DFT results

We ran r2SCAN on a free-standing 1.3 nm diameter [100] nanowire of HfSi2 (Cmcm) (30 atoms per repeat, as Hf10Si20) (remark: not checked against measurements; partly reconstructed from the ideal cut) and found that its E − E_bulk per atom at 0 K is 0.557 eV atom⁻¹ and its excess energy per unit nominal surface area at 0 K is 1.79 J m-2.